When the (100) surface of KTlHg2Te4 (space group I-42m) is calculated with r²SCAN+rVV10 (remark: perhaps lowered by a distortion), the E_surf is 0.17 J m-2.
We ran r2SCAN on Ta3C (space group P2_1/m, #11) and found that its formation enthalpy is -0.41 eV atom⁻¹.
We ran r²SCAN+U on Ni2FeRuO6(0001) (space group R3, #146) (remark: may be polar) and found that its E_surf is 1.28 J m-2.
We ran r²SCAN+rVV10 on Cu2AgP2 (space group P-1) and found that its theoretical density is 6.43 g/cm^3, its energy above the convex hull of competing phases is 75 meV/atom, its atomisation energy per atom is 3.74 eV atom⁻¹ and its N(EF) is 0.19 per eV per atom.
We ran r2SCAN on CaAu3BiF2 (space group P4mm, #99) and found that its theoretical density is 10.03 g/cm^3, its energy above the convex hull of competing phases is 401 meV/atom, its atomisation energy per atom is 3.76 eV atom⁻¹ and its N(EF) is 0.22 per eV per atom.
When Ti5O8 (space group P1, #1) is calculated with r²SCAN+U, the theoretical density is 3.91 g/cm^3 and the energy above the convex hull of competing phases is 126 meV/atom.
When CdGa6GeAs8 (space group F-43m, #216) is calculated with r²SCAN+rVV10, the theoretical density is 5.35 g/cm^3, the energy above the convex hull of competing phases is 48 meV/atom, the atomisation energy per atom is 3.32 eV atom⁻¹ and the N(EF) is 0.04 per eV per atom.
We ran r²SCAN+U on Fe7V3O16 (space group P1, #1) and found that its formation enthalpy is -1.90 eV atom⁻¹.
We ran r2SCAN on the (110) surface of BaSr7Ti4Tc4O24 (space group P4/mmm) and found that its E_surf is 1.26 J m-2.
When TlFeO2 (space group P4_2/mnm, #136) is calculated with r²SCAN+U, the cell volume per atom is 21.6 Å^3/atom.
We ran LDA on rhombohedral As and found that its formation enthalpy is 0.00 eV atom⁻¹. In experiments on As (yellow), the formation enthalpy is 15 kJ/mol (298 K, relative to grey As).
When W9Si (space group P4/nmm, #129) is calculated with r2SCAN, the theoretical density is 17.99 g/cm^3, the energy above the convex hull of competing phases is 2 meV/atom, the atomisation energy per atom is 7.68 eV atom⁻¹ and the N(EF) is 0.34 per eV per atom.
When Ru2VO6 (space group Pc, #7) is calculated with r²SCAN+U, the calculated band gap is 0.19 eV.
When Mg2Si2AsP3 (space group C2, #5) is calculated with derived from DFT (r²SCAN), the band gap of the r2SCAN starting point for G0W0 is 1.57 eV.
When Sr3Nb2O8 (space group R-3m, #166) is calculated with r²SCANh, the cell volume per atom is 15.6 Å^3/atom.
When InSi (space group Cmc2_1, #36) is calculated with r2SCAN, the theoretical density is 4.96 g/cm^3, the atomisation energy per atom is 3.51 eV atom⁻¹ and the N(EF) is 0.22 per eV per atom.